Calculations on the gas-phase ion-pair formation e⁻ + P(SMe)3 → P(SMe)2⁺ + SMe⁻ + e⁻ with B2GP-PLYP-D3(BJ)//ωB97X-D3(BJ) (remark: not checked against measurements) yield a thermochemical reaction threshold ΔE(0 K) of 7.54 eV.
With CCSD(T)//ωB97X-D3(BJ), we obtain for the gas-phase ion-pair formation e⁻ + Si(NMe2)2(OMe) → Si(NMe2)2⁺ + OCH3⁻ + e⁻ (remark: not checked against measurements) a thermochemical reaction threshold ΔE(0 K) of 8.90 eV.
With B2GP-PLYP-D3(BJ)//ωB97X-D3(BJ), we obtain for the gas-phase dissociative ionization e⁻ + AlH(SMe) → AlH + SMe⁺ (rearranged) + 2 e⁻ (remark: not checked against measurements) a thermochemical reaction threshold ΔE(0 K) of 10.32 eV.
With PBE0-D3(BJ)//ωB97X-D3(BJ), we obtain for the gas-phase DEA channel yielding tBu⁻ and SbCl$_{2}$ from Sb(tBu)Cl$_{2}$ (remark: not checked against measurements) a thermochemical reaction threshold ΔE(0 K) of 2.38 eV.
Calculations on the gas-phase dissociative electron attachment e⁻ + SnMe3(O2CH) → SnMe3 + O2CH⁻ with CCSD(T)//ωB97X-D3(BJ) (remark: not checked against measurements) yield a thermochemical reaction threshold ΔE(0 K) of 0.87 eV.
With ωB97M-V//ωB97X-D3(BJ), we obtain for the gas-phase dissociative ionization e⁻ + Zr(NHtBu)(OMe)3 → Zr(NHtBu)(OMe)2⁺ (rearranged) + OCH3 + 2 e⁻ (remark: not checked against measurements) a thermochemical reaction threshold ΔE(0 K) of 10.38 eV.
With r2SCAN-D4//ωB97X-D3(BJ), we obtain for the gas-phase dissociative ionization e⁻ + Te(OiPr)2 → Te(OiPr) + OiPr⁺ (rearranged) + 2 e⁻ (remark: not checked against measurements) a thermochemical reaction threshold ΔE(0 K) of 7.96 eV.
Calculations on the gas-phase ion-pair formation e⁻ + Se(NH2)(OtBu) → Se(OtBu)⁺ + NH2⁻ + e⁻ with ωB97M-V//ωB97X-D3(BJ) (remark: not checked against measurements) yield a thermochemical reaction threshold ΔE(0 K) of 10.09 eV.
With CCSD(T)//ωB97X-D3(BJ), we obtain for the gas-phase ion-pair formation e⁻ + Hf(NH2)3(NMe2) → Hf(NH2)3⁺ + NMe2⁻ + e⁻ (remark: not checked against measurements) a thermochemical reaction threshold ΔE(0 K) of 9.43 eV.
With ωB97M-V//ωB97X-D3(BJ), we obtain for the gas-phase dissociative electron attachment e⁻ + TaO(OH)(OtBu)2 → TaO(OH)(OtBu) + OtBu⁻ (remark: not checked against measurements) a thermochemical reaction threshold ΔE(0 K) of 3.40 eV.
Calculations on the gas-phase dissociative ionization e⁻ + Hf(NMe2)3(NEtMe) → Hf(NMe2)2(NEtMe) + NMe2⁺ (rearranged) + 2 e⁻ with PBE0-D3(BJ)//ωB97X-D3(BJ) (remark: not checked against measurements) yield a thermochemical reaction threshold ΔE(0 K) of 9.86 eV.
With r2SCAN-D4//ωB97X-D3(BJ), we obtain for the gas-phase ion-pair formation e⁻ + TeMe(NEt2) → Te(NEt2)⁺ + CH3⁻ + e⁻ (remark: not checked against measurements; a ground state's spin is unsure) a thermochemical reaction threshold ΔE(0 K) of 9.14 eV.
Calculations on e⁻ + GaH$_{2}$(hmds) → GaH$_{2}$⁻ + hmds (gas-phase DEA) (hmds: bis(trimethylsilyl)amido) with B2GP-PLYP-D3(BJ)//ωB97X-D3(BJ) (remark: not checked against measurements) yield a thermochemical reaction threshold ΔE(0 K) of 3.21 eV.
Calculations on the gas-phase dissociative electron attachment e⁻ + PMe2Ph → PMe2 + Ph⁻ with CCSD(T)//ωB97X-D3(BJ) (remark: not checked against measurements) yield a thermochemical reaction threshold ΔE(0 K) of 2.50 eV.
With r2SCAN-D4//ωB97X-D3(BJ), we obtain for the gas-phase ion-pair formation e⁻ + Co(CO)2(NO)(NCMe) → Co(CO)(NO)(NCMe)⁻ (rearranged) + CO⁺ + e⁻ (NCMe: acetonitrile) (remark: not checked against measurements; the double hybrid and the other functionals disagree) a thermochemical reaction threshold ΔE(0 K) of 14.25 eV.
With PBE0-D3(BJ)//ωB97X-D3(BJ), we obtain for the gas-phase dissociative electron attachment e⁻ + Ti(NHMe)(NMe2)3 → Ti(NHMe)(NMe2)2⁻ + NMe2 (remark: not checked against measurements; a ground state's spin is unsure) a thermochemical reaction threshold ΔE(0 K) of 3.22 eV.